Simulation summary

With DFT-r2SCAN, we obtain for an O atom (bonded to 2 In, 1 Ga and 1 Zn; 3.89 Å from the defect) at interstitial H (charge -1; as a hydroxyl; nearest metals Ga at 2.5 Å, Zn at 2.7 Å, In at 3.0 Å, In at 3.2 Å and Zn at 3.6 Å) in InGaZnO₄ in the amorphous phase (remark: such values missed their lab check; a learned potential made the glass; metals trap two of the electrons, and in HSE06 such forms are almost never as stable as charge +1; includes a lasting rearrangement of the glass) a C_Q(¹⁷O) of -3.15 MHz and an asymmetry parameter η of the electric field gradient tensor of 0.54.